formula & symmetry & system & theory & remark & result \\
\hline
Cs$_{2}$ZrWCl$_{6}$ & #164 & - & PBE & - & calculated direct band gap 0.493 eV \\
ordered Hf$_{0.75}$Ti$_{0.25}$O$_{2}$ & #21 & +2% (001) biaxial strain, out-of-plane dimension fixed & PBE & - & average nearest-neighbour interatomic distance 2.043 Å; smallest first-neighbour distance of titanium 2.000 Å; longest Ti–neighbour distance in the first coordination sphere 2.076 Å \\
Sr$_{2}$TaSnO$_{6}$ & #123 & - & MACE-MPA-0 (machine-learned potential) & - & ΔE$_{f}$ -2.68 eV per atom \\
ordered CdS$_{0.5}$Te$_{0.5}$ & #156 & ε$_{biax}$ = +2% in the (0001) plane & r2SCAN & - & cell volume per atom 30.8 Å³ per atom \\
NbP & #194 & - & PBEsol & doubtful & near-Fermi-level density of states (DOS, window half-width ≈ 0.2 eV) 0.658 states/eV per atom \\
PtPdNi$_{2}$Si$_{4}$ & #6 & ε$_{biax}$ = +2% in the (100) plane & PBE & - & calculated E$_{g}$ 0.00 eV \\
Ta$_{3}$Ru$_{3}$Ge$_{2}$Si & #174 & - & PBE & - & density of states at the Fermi level 0.712 states/eV per atom \\
Nb$_{3}$WO$_{8}$ & #65 & - & r2SCAN & - & cell volume per atom 11.6 Å³ per atom \\
CaMoSe2Cl & I-4m2 & - & PET-OMat-S (machine-learned potential) & - & cell volume per atom 27.4 Å³ per atom \\
WTeO6 & P4/mbm & - & PBEsol & doubtful & hole conductivity effective mass (directional harmonic mean) 1.635 m0 \\
ordered InGa$_{0.5}$Al$_{0.5}$O$_{3}$ & #8 & - & LDA & - & calculated direct band gap 1.993 eV \\
Ge2Si & C2/m & +1% biaxial strain in the (001) plane & Tersoff (force field) & - & ΔE vs. the undeformed cell 2.275 meV/atom; mean biaxial stress (tension positive) 1.655 GPa \\